Computed values

When an O atom (neighbours In at 2.01 Å (which has 5 O), In at 2.08 Å (5 O), In at 2.13 Å (6 O); 3.47 Å from the defect) at an O vacancy holding one H (charge +1; as H on metal; the missing O was bonded to 2 In and 1 Zn; nearest metals Zn at 1.8 Å, In at 2.1 Å, In at 2.6 Å, In at 3.7 Å and Zn at 3.8 Å) in amorphous oxide of In and Zn in the atomic ratio 2:1 is calculated with r2SCAN ΔSCF (remark: not checked against measurements; a learned potential made the glass; includes a lasting rearrangement of the glass; without the cell's charged background, about 0.2 eV higher per unit of positive charge), the O 1s core-level shift (CLS) from the mean O binding energy in the pristine film is 0.02 eV.
We ran HSE06 ΔSCF on r2SCAN geometries on an O atom (neighbours Zn at 1.83 Å (which has 3 O), Ga at 1.86 Å (4 O), Ga at 1.91 Å (4 O); 3.4 Å from the defect) at an O vacancy (charge +2; the missing O was bonded to 2 In and 2 Zn; nearest metals Zn at 1.8 Å, In at 2.3 Å, In at 2.3 Å, Zn at 2.8 Å and Ga at 3.3 Å) in amorphous phase of In-Ga-Zn-O with 1:1:2 cation stoichiometry (remark: not checked against measurements; a learned potential made the glass; without the cell's charged background, about 0.2 eV higher per unit of positive charge) and found that its O 1s core-level shift (CLS) from the mean O binding energy in the pristine film is 0.63 eV.
When an O atom (bonded to C and Hf, and to Ru of the surface; one of 2 alike) of intact adsorbed Hf(OtBu)4 on (0001) face of ruthenium with 25% of its hcp hollows filled by oxygen in a 2×2 superstructure (adsorbed at an areal density of 0.57/nm²) is calculated with r2SCAN ΔSCF on r2SCAN+rVV10 geometries (remark: not checked against measurements; a bond of the surface opens), the core-level O 1s binding-energy shift (relative to O bonded to C and Hf in gaseous Hf(OtBu)4, after adding the adsorbate-free surface's work function) is -0.72 eV, the initial-state part of the O 1s shift (relative to O bonded to C and Hf in gaseous Hf(OtBu)4, after adding the adsorbate-free surface's work function) is 1.58 eV and the final-state (screening) part of the O 1s shift (relative to O bonded to C and Hf in gaseous Hf(OtBu)4, after adding the adsorbate-free surface's work function) is -2.30 eV.
When an O atom (of a hydroxyl; neighbours Zn at 1.89 Å (which has 2 O), Zn at 1.97 Å (4 O); H at 0.984 Å; 0.98 Å from the defect) at interstitial H (charge -1; as a hydroxyl; nearest metals Zn at 2.3 Å, Zn at 2.4 Å, Ga at 2.6 Å, Zn at 2.9 Å and Ga at 2.9 Å) in amorphous oxide of Ga and Zn in the atomic ratio 1:1 is calculated with HSE06 ΔSCF on r2SCAN geometries (remark: a learned potential made the glass; metals trap two of the electrons; includes a lasting rearrangement of the glass; without the cell's charged background, about 0.2 eV higher per unit of positive charge), the O 1s core-level shift (CLS) from the mean O binding energy in the pristine film is 0.85 eV.
When an O atom (bonded to 4 Hf at 2.11 to 2.69 Å; 2.5 Å from the defect's centre; 2.7 Å into the amorphous HfO2 from the interface) at interstitial O (charge 0; 1.8 Å into the amorphous HfO2 from the interface) in a stack of all-amorphous HfO2-on-SiO2 stack is calculated with HSE06 ΔSCF (remark: atoms' shifts narrowly missed their lab check; one small model of the interface; includes a wider rearrangement of the stack; atoms move off their sites), the O 1s core-electron binding energy shift (ΔCEBE), zeroed at the interior average of the amorphous HfO2 film without the defect is -0.26 eV.
We ran PBEsol ΔSCF on r2SCAN+rVV10 geometries on an O atom (bonded to N of the surface) of reacted O3 (split into O (on N) and O2 (on Si)) on amorphous Si3N4 with 4.3 F and 4.3 NH per nm² (coverage 0.86 per nm²) (remark: not checked against measurements; one small patch, and a learned potential made the glass; the surface is metastable, as it has a lower form; other products may be lower; less sure, as electrons probably drifted into a level that the hole pulls down) and found that its O 1s binding energy shift relative to O bonded to O in gas-phase O3 is -4.13 eV.
We ran r2SCAN ΔSCF on HSE06 geometries on an O atom (bonded to 1 Si at 1.65 Å and 2 Ga at 1.91 to 2.19 Å; 4.8 Å from the defect's centre; 0.8 Å into the amorphous SiO2 from the interface) at an N vacancy (charge +3; 3.4 Å into the GaN from the interface) in a stack of SiO2 on GaN(1-100) (remark: atoms' shifts narrowly missed their lab check; one small model of the interface; not converged with the cell's size) and found that its O 1s core-electron binding energy shift (ΔCEBE), zeroed at the interior average of the amorphous SiO2 film without the defect is 0.62 eV.
We ran r2SCAN ΔSCF on an O atom (bonded to 1 Si at 1.65 Å, 2 Hf at 2.35 to 2.54 Å and 1 Zr at 2.40 Å; bonded to the added Si; 4.1 Å into the orthorhombic Hf0.5Zr0.5O2 from the electrode's outer plane that the polarization points towards) at Si on Zr's site (3.5 Å into the orthorhombic Hf0.5Zr0.5O2 from the electrode's outer plane that the polarization points towards) in a stack of orthorhombic-phase Hf0.5Zr0.5O2 layer contacted on both sides by W(001), with oxygen added at 6.0 atoms nm⁻² (remark: atoms' shifts narrowly missed their lab check; one small model of the interface; the stack has a lower, rebuilt form; atoms move off their sites) and found that its E_B(O 1s, with defect) − E_B(O 1s, same atom without defect) is 1.52 eV.
We ran LAK ΔSCF on r2SCAN geometries on an O atom (of a hydroxyl; neighbours Ga at 1.88 Å (which has 5 O), Zn at 1.90 Å (4 O); H at 0.989 Å; 0.99 Å from the defect) at interstitial H (charge +1; as a hydroxyl; nearest metals Ga at 2.4 Å, Zn at 2.5 Å, Zn at 2.6 Å, Ga at 2.7 Å and Ga at 3.0 Å) in amorphous oxide of Ga and Zn in the atomic ratio 2:1 (remark: a learned potential made the glass; includes a lasting rearrangement of the glass; without the cell's charged background, about 0.2 eV higher per unit of positive charge) and found that its O 1s core-level shift (CLS) from the mean O binding energy in the pristine film is 0.49 eV.
We ran PBEsol ΔSCF on HSE06 geometries on an O atom (bonded to 3 Al at 1.78 to 1.85 Å; 5.7 Å from the defect's centre; 2.4 Å into the amorphous Al2O3 from the interface) at interstitial O (charge -2; 0.3 Å into the amorphous Al2O3 from the interface) in a stack of amorphous Al2O3 on amorphous InGaZn4O7 (remark: atoms' shifts narrowly missed their lab check; one small model of the interface; includes a wider rearrangement of the stack; atoms move off their sites) and found that its O 1s core-electron binding energy shift (ΔCEBE), zeroed at the interior average of the amorphous Al2O3 film without the defect is -0.68 eV, its O 1s initial-state shift with respect to the average binding energy in the interior of the amorphous Al2O3 without the defect is -0.73 eV and its O 1s CLS, screening part (ref. mean line inside defect-free a-Al2O3) is 0.05 eV.
When Y on Al's site next to a vacancy of O in alpha-Al2O3 (space group R-3c) (charge +2, atom: O with 3 Al at 1.78 to 1.94 Å and 1 Y at 2.18 Å, 1.8 Å from the defect) is calculated with PBEsol ΔSCF on r2SCAN geometries (remark: such values missed their lab check), the O 1s core-electron binding energy shift (ΔCEBE) relative to the pristine lattice is 0.78 eV.
We ran r2SCAN ΔSCF on r2SCAN+rVV10 geometries on an O atom (in C2H8NOSn; bonded to H and Sn) of the adsorbed product of the step (O)2Sn(NMe2)2* + H2O → (O)2Sn(NMe2)(OH)* + HNMe2 (earlier: Sn(NMe2)4 binds at O-H and loses NMe2 as HNMe2, then the grafted group loses NMe2 as HNMe2 to another O-H) on SnO2(110) (rutile), hydroxylated, with 4.7 terminal OH/nm² and 4.7 bridging OH/nm² (adsorbed at an areal density of 0.78/nm²) (remark: not checked against measurements; one NMe2 had taken a further hydrogen beforehand, which the equation doesn't show; the product may have lower forms) and found that its O 1s BE shift from O with 2 bonded H neighbors in H2O vapor is -2.87 eV, its O 1s initial-state shift vs. O bound to 2 H in H2O(g) is 0.15 eV and its O 1s final-state shift (screening part only) vs. O bonded to 2 H in H2O(g) is -3.02 eV.
We ran PBEsol ΔSCF on r2SCAN geometries on Ag_Ga in monoclinic gallium sesquioxide (charge -2, on the Ga site with 6 O at 1.94 to 2.07 Å, atom: O with 2 Ga at 1.78 Å and 1 Ag at 2.21 Å, 2.2 Å from the defect) (remark: such values missed their lab check) and found that its O 1s core-level shift relative to the same site in the perfect crystal is -1.53 eV and its O 1s core-level binding energy shift relative to the average over O sites in the perfect crystal is -1.42 eV.
We ran PBEsol ΔSCF on HSE06+D3(BJ) geometries on an O atom (bonded to 2 Hf at 1.96 to 1.98 Å with an angle of 136°; 3.1 Å from the defect's centre; 2.1 Å into the amorphous HfO2 from the interface) at an O dangling bond (backed by three Hf) (charge -1; 2.0 Å into the amorphous HfO2 from the interface) in a stack of a-HfO2 on monolayer MoS2 (remark: atoms' shifts narrowly missed their lab check; one small model of the interface) and found that its O 1s core-electron binding energy shift (ΔCEBE), zeroed at the interior average of the amorphous HfO2 film without the defect is -1.04 eV, its O 1s initial-state shift with respect to the average binding energy in the interior of the amorphous HfO2 without the defect is -0.90 eV and its O 1s CLS, screening part (ref. mean line inside defect-free a-HfO2) is -0.14 eV.
We ran LAK ΔSCF on r2SCAN geometries on an O atom (neighbours Ga at 1.86 Å (which has 5 O), Ga at 1.88 Å (5 O), Zn at 2.10 Å (4 O), In at 2.14 Å (6 O)) in amorphous phase of In-Ga-Zn-O with 2:1:1 cation stoichiometry (pristine structure from quench run 8) (remark: not checked against measurements; a learned potential made the glass) and found that its O 1s core-level shift (CLS) from the mean O binding energy in the pristine film is 0.89 eV.
When an O atom (bonded to 1 H at 0.97 Å, 1 Zn at 2.04 Å and 2 In at 2.27 to 2.36 Å; bonded to the added H; 7.0 Å into the amorphous InGaZnO4 from the interface) at an O vacancy with added 2 H (charge +4; 6.3 Å into the amorphous InGaZnO4 from the interface) in a stack of all-amorphous Al2O3-on-InGaZnO4 stack is calculated with PBEsol ΔSCF on HSE06 geometries (remark: atoms' shifts narrowly missed their lab check; one small model of the interface; includes a wider rearrangement of the stack; an unsure alignment; the passivant doesn't stay bonded at the defect), the E_B(O 1s, with defect) − E_B(O 1s, same atom without defect) is 1.91 eV, the initial-state component of the O 1s CLS vs. the same atom in the defect-free cell is 1.29 eV and the core-hole screening contribution to the O 1s shift with respect to the same atom in the absence of the defect is 0.62 eV.
We ran r2SCAN ΔSCF on the Ge_La–Ge_La complex in hexagonal lanthanum sesquioxide (space group P-3m1) (charge -2, on the O site with 4 La at 2.37 to 2.45 Å, atom: O with 1 Ge at 1.83 Å and 2 La at 2.35 to 2.46 Å, part of the defect) (remark: such values missed their lab check) and found that its O 1s core-level binding energy shift relative to the average over O sites in the perfect crystal is 0.12 eV, its initial-state contribution to the O 1s core-level shift relative to the average over O sites in the perfect crystal is 0.04 eV and its final-state term of the O 1s CLS (referenced to the mean of all O sites in the defect-free bulk) is 0.08 eV.
We ran r2SCAN ΔSCF on an O atom (neighbours In at 2.06 Å (which has 6 O), In at 2.06 Å (5 O), In at 2.17 Å (6 O)) in amorphous oxide of In and Ga in the atomic ratio 3:1 (pristine structure from quench run 8) (remark: not checked against measurements; a learned potential made the glass) and found that its O 1s core-level shift (CLS) from the mean O binding energy in the pristine film is -0.55 eV.
We ran LAK ΔSCF on r2SCAN geometries on an O atom (of a hydroxyl; neighbours Zn at 2.01 Å (which has 4 O), Zn at 2.09 Å (4 O), In at 2.24 Å (5 O); H at 0.988 Å; 0.99 Å from the defect) at two interstitial H from a split H2 (charge 0; as one H on metal and a hydroxyl; the metals nearest to either H are Zn at 1.6 Å, Zn at 2.4 Å, Zn at 2.5 Å, In at 2.6 Å and In at 2.7 Å) in amorphous In-Zn oxide (In:Zn = 1:5) (remark: a learned potential made the glass; includes a lasting rearrangement of the glass) and found that its O 1s core-level shift (CLS) from the mean O binding energy in the pristine film is 1.56 eV.
We ran HSE06 ΔSCF on an O atom (bonded to 1 H at 0.99 Å and 2 Al at 1.82 to 1.83 Å; bonded to the added H; 4.6 Å into the amorphous Al2O3 from the interface) at an O vacancy with added 2 H (charge +2; 3.0 Å into the amorphous Al2O3 from the interface) in a stack of amorphous Al2O3 on amorphous SiO2 (remark: atoms' shifts narrowly missed their lab check; one small model of the interface) and found that its E_B(O 1s, with defect) − E_B(O 1s, same atom without defect) is 4.63 eV.
We ran PBEsol ΔSCF on HSE06 geometries on an O atom (bonded to 2 Ga at 1.79 to 1.93 Å and 1 In at 2.15 Å; 4.6 Å from the defect's centre; 4.6 Å into the amorphous InGa3Zn2O8 from the interface) at an O vacancy (charge 0; 6.5 Å into the amorphous InGa3Zn2O8 from the interface) in a stack of all-amorphous Al2O3-on-InGa3Zn2O8 stack (remark: atoms' shifts narrowly missed their lab check; one small model of the interface; not converged with the cell's size) and found that its E_B(O 1s, with defect) − E_B(O 1s, same atom without defect) is -0.12 eV and its initial-state component of the O 1s CLS vs. the same atom in the defect-free cell is -0.25 eV.
We ran HSE06 ΔSCF on an O atom (bonded to 1 H at 0.99 Å and 2 Si at 1.79 to 1.80 Å; bonded to the added H; at the Si/SiO2 interface at the channel's upper face) at interstitial H (charge +1; 1.0 Å into the amorphous SiO2 from the Si/SiO2 interface at the channel's upper face) in a stack of ZrO2/SiO2 bilayer on (001) silicon (remark: atoms' shifts narrowly missed their lab check; one small model of the interface) and found that its E_B(O 1s, with defect) − E_B(O 1s, same atom without defect) is 2.85 eV.
When an O atom (bonded to 2 Hf at 1.92 to 1.96 Å with an angle of 137°; 4.7 Å from the defect's centre; 6.6 Å into the amorphous HfO2 from the other interface) at an O vacancy (charge 0; 5.2 Å into the amorphous HfO2 from the interface) in a stack of amorphous HfO2 on monolayer WS2 is calculated with r2SCAN ΔSCF on HSE06+D3(BJ) geometries (remark: atoms' shifts narrowly missed their lab check; one small model of the interface), the O 1s core-electron binding energy shift (ΔCEBE), zeroed at the interior average of the amorphous HfO2 film without the defect is -0.50 eV.
When an O atom (bonded to H and C) of intact adsorbed HCOOH on clean (110) surface of In0.5Ga0.5As (adsorbed at an areal density of 0.69/nm²) is calculated with HSE06 ΔSCF on r2SCAN+rVV10 geometries (remark: not checked against measurements; the alloy is an ordered stand-in; less sure, as electrons probably drifted into a level that the hole pulls down), the ΔBE(O 1s) vs. O bonded to H and C in HCOOH(g) is -1.72 eV.
When an O atom (of a hydroxyl; neighbours Ga at 1.87 Å (which has 4 O), Ga at 1.88 Å (4 O); H at 1.089 Å; 1.09 Å from the defect) at interstitial H (charge -1; as a hydroxyl; nearest metals Ga at 2.4 Å, Ga at 2.4 Å, Ga at 2.5 Å, Ga at 2.7 Å and In at 2.9 Å) in amorphous oxide of In and Ga in the atomic ratio 1:2 is calculated with r2SCAN ΔSCF (remark: a learned potential made the glass; metals trap two of the electrons, and in HSE06 such forms are almost never as stable as charge +1; includes a lasting rearrangement of the glass; without the cell's charged background, about 0.2 eV higher per unit of positive charge), the O 1s core-level shift (CLS) from the mean O binding energy in the pristine film is 1.52 eV.
We ran LAK ΔSCF on r2SCAN geometries on an O atom (neighbours Ga at 1.86 Å (which has 4 O), Ga at 1.91 Å (4 O), In at 2.10 Å (5 O); 1.48 Å from the defect) at an O vacancy (charge +2; the missing O was bonded to 1 In and 2 Ga; nearest metals Ga at 1.9 Å, In at 2.0 Å, Ga at 2.2 Å, In at 2.9 Å and Ga at 3.6 Å) in amorphous In-Ga-Zn oxide (In:Ga:Zn = 2:3:1) (remark: not checked against measurements; a learned potential made the glass; includes a lasting rearrangement of the glass; without the cell's charged background, about 0.2 eV higher per unit of positive charge) and found that its O 1s core-level shift (CLS) from the mean O binding energy in the pristine film is 0.82 eV.
When an O atom (neighbours Ga at 1.86 Å (which has 5 O), Ga at 1.89 Å (5 O), In at 2.11 Å (6 O)) in amorphous oxide of In and Ga in the atomic ratio 1:5 (pristine structure from quench run 4) is calculated with LAK ΔSCF on r2SCAN geometries (remark: not checked against measurements; a learned potential made the glass), the O 1s core-level shift (CLS) from the mean O binding energy in the pristine film is -0.58 eV.
We ran PBEsol ΔSCF on r2SCAN+rVV10 geometries on an O atom (in C2H7O3Ti; bonded to C and Ti) of the adsorbed product of the step O-Ti(OMe)3* + H2O → O-Ti(OH)(OMe)2* + MeOH (earlier: Ti(OMe)4 monomer binds at O-H and loses OMe as MeOH) on hydroxylated (001) face of anatase-phase TiO2 bearing 4.7 terminal OH groups per square nanometer (adsorbed at an areal density of 0.78/nm²) (remark: not checked against measurements; the real surface's full reconstruction is left out; the product may have lower forms) and found that its core-level O 1s binding-energy shift (relative to O bonded to C and Ti in gaseous Ti(OMe)4) is -0.11 eV.
When the H_i–V_Ge complex in alpha-quartz germanium(IV) oxide (space group P3_121) (charge -3, atom: O with 1 Ge at 1.69 Å, 1.5 Å from the defect) is calculated with HSE06 ΔSCF on r2SCAN geometries (remark: such values missed their lab check; an unsure alignment), the O 1s core-electron binding energy shift (ΔCEBE) relative to the pristine lattice is -3.99 eV.
We ran PBEsol ΔSCF on r2SCAN+rVV10 geometries on an O atom (bonded to C and Hf, and to Zr of the surface) of intact adsorbed Hf(MeCp)2Me(OMe) on hydroxylated m-ZrO2(-111) at a bridging OH coverage of 4.5 nm⁻² (adsorbed at an areal density of 0.75/nm²) (remark: not checked against measurements) and found that its core-level O 1s binding-energy shift (relative to O bonded to C and Hf in gaseous Hf(MeCp)2Me(OMe)) is -0.71 eV.
We ran HSE06 ΔSCF on r2SCAN geometries on the H_i–V_Si complex in zirconium(IV) silicate (ZrSiO4) (space group I4_1/amd) (charge -3, atom: O with 1 H at 0.98 Å and 2 Zr at 2.05 to 2.18 Å, 1.0 Å from the defect) (remark: such values missed their lab check) and found that its O 1s core-electron binding energy shift (ΔCEBE) relative to the pristine lattice is -1.11 eV.
When an O atom (bonded to 1 Hf at 2.01 Å and 2 Zr at 2.18 to 2.20 Å; 2.7 Å from the defect's centre; 1.9 Å into the amorphous Hf0.5Zr0.5O2 from the SiO2/Hf0.5Zr0.5O2 interface nearest the channel's lower face) at an O vacancy (charge 0; 2.8 Å into the amorphous Hf0.5Zr0.5O2 from the SiO2/Hf0.5Zr0.5O2 interface nearest the channel's lower face) in a stack of Hf0.5Zr0.5O2/SiO2 bilayer on (001) silicon is calculated with HSE06 ΔSCF (remark: atoms' shifts narrowly missed their lab check; one small model of the interface), the E_B(O 1s, with defect) − E_B(O 1s, same atom without defect) is -0.07 eV.